When CaMn$_{2}$C$_{2}$ (space group Fddd, orthorhombic) (moments aligned ferromagnetically) is calculated with LDA, the mean density of states in a window of roughly ±0.2 eV centred on E$_{F}$ is 0.765 states/eV per atom, the spin polarization near the Fermi level is -49.97 % and the largest atomic spin magnetic moment is 0.701 μ_B. When InGa3P2Sb2 (space group I-4m2) is calculated with LDA (remark: doubtful: it includes the strain energy of another functional's geometry), the configurational energy (Cmm2 ordering taken as zero) is 12.46 meV/atom. When TiAu$_{2}$ (space group I4/mmm, tetragonal) is calculated with PBEsol+DMFT, the long-time d-shell moment in the paramagnet (maximum over sites) is 0.380 μ_B, the largest instantaneous d-shell moment m$_{inst}$ is 1.680 μ_B and the m*/m$_{band}$ is 1.432. When Hg$_{2}$CdSn$_{2}$S$_{5}$ (space group R3m, rhombohedral) is calculated with rMGGAC, the calculated band gap is 0.0 eV. We ran r2SCAN on In$_{4}$NAs$_{3}$ (space group P3m1, trigonal) and found that its cell volume per atom is 25 A^3/atom. We ran MACE-MPA-0 (machine-learned potential) on Ca2Cu2Zn (space group Immm) and found that its cell volume per atom is 21 A^3/atom. We ran r2SCAN on Ta$_{3}$Os (space group Pm$\bar{3}$n, cubic) (uniaxial strain ∥ [110]: +1.5%) and found that its cell volume per atom is 17 A^3/atom. We ran EAM (force field) on WAu$_{5}$ (space group P$\bar{6}$2m, hexagonal) and found that its Hill-averaged shear modulus G$_{H}$ is 29.10 GPa, its isotropic Young's modulus in the Voigt–Reuss–Hill (VRH) scheme is 82.35 GPa, its elastic stiffness coefficient c$_{11}$ is 205.0 GPa, its elastic stiffness coefficient c$_{12}$ is 150.6 GPa, its elastic stiffness coefficient c$_{13}$ is 127.1 GPa and its elastic stiffness coefficient c$_{33}$ is 237.6 GPa.